First-principles data

3C-silicon carbide (No. 216), Pt substituting for C, q = +1, 1 unpaired spin, defect density 1e20 cm⁻³, without phonon-carrier scattering by PBEsol (partly with r2SCAN force constants) + T-matrix and Boltzmann transport (remark: the same calculation in r2SCAN missed its lab check on dopants that give free carriers; the defect's scattering is probably a little low; leaves out scattering by the defect's spin or reorientation; from a small supercell, whose images affect the defect strongly; rough, as it relaxed to another structure than r2SCAN's; that move may be an artifact of one k-point; rough, as its distortion may be an artifact of one k-point) -> reduction of the lattice thermal conductivity at 300 K 70 %, added thermal resistivity at 300 K 4.9 m K/kW